With r²SCAN, we obtain for SrZr2N3 in P-3m1 an intrinsic (phonon-limited) resistivity along the easy transport direction at 300 K of 34.29 μΩ-cm, a maximum-to-minimum directional resistivity ratio of 1.57, a Ziman resistivity ρe-ph at T = 77 K (r²SCAN) of 3.43 μΩ-cm, a phonon-limited (1/ρ)(dρ/dT) at T = 300 K from r2SCAN of 0.432 % per K, a τ_Drude (300 K, r2SCAN) of 6.6 fs and an unscreened plasma frequency ωp from the r²SCAN functional of 4.36 eV.